Computed values

formula & space group & system & method & remark & result \\
\hline
Mo & Im-3m & in compression along [110], other stresses relaxed & r²SCAN & - & lowest normal-mode frequency of a small supercell at 11% compression strain (center-of-mass translations omitted, negative for an unstable mode) 3.12 THz \\
TiN & Fm-3m & in shear on (001) along [110], other stresses relaxed & r²SCAN & - & frequency of the softest non-translational phonon mode in a small supercell under 24.5% shear strain (negative values denote imaginary modes) 1.38 THz \\
Ru & P63/mmc & under a constant hydrostatic pressure of 8 GPa, in tension along [2-1-10], other stresses relaxed, stress and strain counted from the hydrostatic state & r²SCAN & - & minimum phonon frequency over q-points commensurate with a small supercell at a tensile strain of 10% (excluding acoustic modes at Γ, imaginary given as negative) 1.79 THz \\
Al & Fm-3m & under a constant hydrostatic tension of 2 GPa, in tension along [111], other stresses relaxed, stress and strain counted from the hydrostatic state & r²SCAN & past the first instability in r2SCAN & minimum phonon frequency over q-points commensurate with a small supercell at a tensile strain of 17.5% (excluding acoustic modes at Γ, imaginary given as negative) -1.53 THz \\
NiAl & Pm-3m & in tension along [100], other stresses relaxed & r²SCAN & - & minimum phonon frequency over q-points commensurate with a small supercell at a tensile strain of 35% (excluding acoustic modes at Γ, imaginary given as negative) 2.14 THz; minimum phonon frequency over q-points commensurate with a small supercell at a tensile strain of 37.5% (excluding acoustic modes at Γ, imaginary given as negative) 1.38 THz \\
W & Im-3m & in compression along [111], other stresses relaxed & r²SCAN & - & lowest normal-mode frequency of a small supercell at 12% compression strain (center-of-mass translations omitted, negative for an unstable mode) 3.36 THz; lowest normal-mode frequency of a small supercell at 16% compression strain (center-of-mass translations omitted, negative for an unstable mode) 1.86 THz \\
CoSi2 & Fm-3m & fluorite-type structure, in shear on (001) along [110], other stresses relaxed & r²SCAN & - & frequency of the softest non-translational phonon mode in a small supercell under 10.5% shear strain (negative values denote imaginary modes) 0.81 THz \\
SiC & P63mc & 4H polytype, in uniaxial strain normal to (11-20), lateral lattice held & r²SCAN & - & minimum phonon frequency over q-points commensurate with a small supercell at a tensile strain of 21% (excluding acoustic modes at Γ, imaginary given as negative) 5.38 THz \\
MoSi2 & I4/mmm & C11b structure, in tension along [101], other stresses relaxed & r²SCAN & past the first instability in r2SCAN & minimum phonon frequency over q-points commensurate with a small supercell at a tensile strain of 12.5% (excluding acoustic modes at Γ, imaginary given as negative) -1.46 THz \\
RuAl & Pm-3m & in compression along [100], other stresses relaxed & r²SCAN & past the first instability in r2SCAN & lowest normal-mode frequency of a small supercell at 18% compression strain (center-of-mass translations omitted, negative for an unstable mode) -1.62 THz; lowest normal-mode frequency of a small supercell at 19% compression strain (center-of-mass translations omitted, negative for an unstable mode) -3.46 THz \\
WSi2 & I4/mmm & C11b structure, in tension along [101], other stresses relaxed & r²SCAN & - & minimum phonon frequency over q-points commensurate with a small supercell at a tensile strain of 7.5% (excluding acoustic modes at Γ, imaginary given as negative) 2.83 THz; minimum phonon frequency over q-points commensurate with a small supercell at a tensile strain of 10% (excluding acoustic modes at Γ, imaginary given as negative) 1.60 THz \\
C & Fd-3m & in shear on (111) along [11-2], other stresses relaxed & r²SCAN & - & frequency of the softest non-translational phonon mode in a small supercell under 28% shear strain (negative values denote imaginary modes) 16.09 THz \\
Ge & Fd-3m & in hydrostatic tension & r²SCAN & - & lowest phonon frequency on a small supercell's q-grid at mean linear strain ε = 12% (zone-centre acoustic modes omitted, negative for an unstable mode) 2.13 THz \\